Q: What does r2SCAN give for ordered CuIn0.5Al0.5S2 (I-42m)?
A: The low-frequency dielectric constant is 9.

Task: estimate the r2SCAN result for RhPS (P213).
Answer: low-frequency dielectric constant 18

Q: What does r2SCAN give for Y3BiO7 (P-1)?
A: The low-frequency dielectric constant is 18.

Q: What does r²SCAN and r²SCAN+rVV10 give for ordered Zr0.75Ti0.25S2 (R-3m)?
A: The low-frequency dielectric constant is 58.

Task: estimate the r²SCAN+U and HSE06 result for vanadium monoxide (VO) (Pmmn).
Answer: low-frequency dielectric constant 10

Task: estimate the r²SCAN+U and HSE06 result for alpha-manganese tetrafluoride.
Answer: low-frequency dielectric constant 5

Task: estimate the r²SCAN and r²SCAN+rVV10 result for vacancy-ordered double perovskite cesium tin(IV) chloride.
Answer: low-frequency dielectric constant 5

Task: estimate the r²SCAN and HSE06 result for monoclinic KGW.
Answer: low-frequency dielectric constant 13

Q: What does r2SCAN give for Zr3O3N2 (Cm)?
A: The low-frequency dielectric constant is 19.

Q: What does r2SCAN give for Sr6YRh(BO3)6 (R-3)?
A: The low-frequency dielectric constant is 10.

Q: What does r2SCAN give for aluminate sodalite Cd4Al6O12Te?
A: The low-frequency dielectric constant is 7.

Q: What does r2SCAN give for Ca2Sn3O8 (C2/m)?
A: The low-frequency dielectric constant is 9.

Task: estimate the r²SCAN and r²SCAN+rVV10 result for lanthanum sesquisulfide (La2S3) (Pnma).
Answer: low-frequency dielectric constant 18
In experiments on La2S3 (γ, Th3P4-defect structure, I-43d), the static permittivity is 17.2.

Task: estimate the r²SCAN and r²SCAN+rVV10 result for ordered W0.5Mo0.5Se0.5S1.5 (P3m1).
Answer: low-frequency dielectric constant 12

Q: What does r2SCAN give for NaLuP2S6 (P-1)?
A: The low-frequency dielectric constant is 10.

Task: estimate the r²SCAN and HSE06 result for Cu4O(SeO3)3 (P-1).
Answer: low-frequency dielectric constant 6

Q: What does r²SCAN and HSE06 give for GdNbO4 (I41/a)?
A: The low-frequency dielectric constant is 18.

Task: estimate the r2SCAN result for Rb2Zn(H2P2O7)2·2H2O (P-1).
Answer: low-frequency dielectric constant 6

Task: estimate the r2SCAN result for CZTS (Cu2ZnSnS4) (Pmn21).
Answer: low-frequency dielectric constant 11

Task: estimate the r²SCAN+rVV10 and HSE06 result for MFM-300(V(III)) (C16H8O10V2).
Answer: low-frequency dielectric constant 3

Q: What does r2SCAN give for Ba2B10O17 (P-1)?
A: The low-frequency dielectric constant is 7.

Task: estimate the r²SCAN and r²SCAN+rVV10 result for W2MoSe4S2 (P3m1).
Answer: low-frequency dielectric constant 11

Q: What does r2SCAN give for CaIn2P2 (P63/mmc)?
A: The low-frequency dielectric constant is 17.

Q: What does r²SCAN+U and HSE06 give for BaLa2Cr2TiO9 (Cmmm)?
A: The low-frequency dielectric constant is 66.